1. KLaHg2O4 [C2/m, no. 12]: DFT (r2SCAN) formation energy from the elements -1.71 eV per atom
2. Cs2NiCdH6 [Fm-3m]: r²SCAN+rVV10 formation energy from the elements -0.18 eV per atom